At the r2SCAN+rVV10 level, Tl2Sn3I8 in C2/m shows a formation energy per atom of -0.55 eV atom⁻¹. At the r2SCAN+rVV10 level, La4AuAsS2 in P2/m shows an elastic stiffness C46 of 16.7 GPa. At the GW (G₀W₀@r2SCAN) level, Zn2AlO2N in Cmc2_1 shows a computed minimum direct band gap of 3.88 eV, a quasiparticle renormalization factor Z at the VBM of 0.78, a quasiparticle weight at the conduction band minimum of 0.83, a computed band gap with SOC of 3.88 eV and a computed min. direct gap (incl. SOC) of 3.88 eV. At the r2SCAN level, Pr5GeSi2 in I4/mcm shows a maximum ρλ over the transport axes of 48.8 ×10⁻¹⁶ Ω m² and a current spin polarisation P of 28 %.